DFT results

DFT (r2SCAN) run on tetragonal Ta2ReN2 [I4/mmm, #139] finished: calculated VBM–CBM gap = 0.00 eV
hybrid DFT (HSE06) run on Tl3TaTe4 [I-43m] finished: calculated VBM–CBM gap = 2.03 eV
r²SCANh run on cubic Ba2RhNbO6 [Fm-3m, #225] finished: calculated VBM–CBM gap = 2.39 eV
r²SCAN+U run on cubic perovskite lanthanum orthochromite finished: calculated VBM–CBM gap = 2.46 eV; vs measured: LaCrO3 (orthorhombic, Pnma): optical gap 3.4 eV (optical measurement)
DD-r²SCANH with spin-orbit coupling run on hexagonal aluminium iodate (Al(IO3)3) [P6_3, #173] finished: calculated VBM–CBM gap = 6.03 eV
hybrid DFT (HSE06) run on monoclinic rubidium tetrabromoaurate(III) (RbAuBr4) [P2_1/c, #14] finished: calculated VBM–CBM gap = 2.43 eV
hybrid DFT (HSE06) run on tetragonal Rb3RhH4 [I4/mmm, #139] finished: calculated VBM–CBM gap = 1.92 eV
hybrid DFT (HSE06) run on orthorhombic LiBeN [Pnma, #62] finished: calculated VBM–CBM gap = 2.88 eV
hybrid DFT (HSE06) run on tetragonal ScPaF8 [P422, #89] finished: calculated VBM–CBM gap = 6.19 eV
hybrid DFT (HSE06) run on orthorhombic Rb2HgS2 [Ibam, #72] finished: calculated VBM–CBM gap = 2.51 eV
DD-r²SCANH run on monoclinic Al3B2P5O20 [C2, #5] finished: calculated VBM–CBM gap = 11.02 eV
r²SCAN+U run on monoclinic ScWO4 [Cm, #8] finished: calculated VBM–CBM gap = 0.73 eV
DFT (r2SCAN) run on hexagonal TiRhGa [P6_3/mmc, #194] finished: calculated VBM–CBM gap = 0.00 eV
hybrid DFT (HSE06) run on orthorhombic BaAu2SnTe4 [I222, #23] finished: calculated VBM–CBM gap = 0.37 eV
hybrid DFT (HSE06) run on monoclinic LuSbO4 [C2/c, #15] finished: calculated VBM–CBM gap = 3.95 eV
r²SCAN+rVV10 run on K3InBr4 [I4/mmm] finished: calculated VBM–CBM gap = 2.56 eV
hybrid DFT (HSE06) run on ZrSnSe4 [Imm2] finished: calculated VBM–CBM gap = 0.49 eV
r²SCAN+U run on rhombohedral MgNiO3 [R-3, #148] finished: calculated VBM–CBM gap = 1.90 eV
GW (G0W0 from r²SCAN) run on BaMgB2O5 [C2] finished: calculated VBM–CBM gap = 7.43 eV
hybrid DFT (HSE06) run on Pb3Zn3WO6(PO4)2 [P321] finished: calculated VBM–CBM gap = 4.59 eV
DFT (r2SCAN) run on K2OsNbO6 [Fm-3m] finished: calculated VBM–CBM gap = 0.00 eV
hybrid DFT (HSE06) run on rhombohedral ordered RbI0.5Br0.5 [R-3m, #166] finished: calculated VBM–CBM gap = 4.88 eV
DFT (r2SCAN) run on triclinic GdZrTeI5 [P1, #1] finished: calculated VBM–CBM gap = 1.76 eV
r²SCAN+U run on maricite-type AgMnVO4 finished: calculated VBM–CBM gap = 2.20 eV